monoclinic CoNi5(001) surface (space group C2/m), outermost layer half a layer of Ni, subsurface Ni, Ni and Co / r²SCAN / work function Φ 4.54 eV
rhombohedral Ti6GaN(10-11) surface (space group R-3), outermost layer Ga, subsurface Ti / r²SCAN / work function Φ 4.34 eV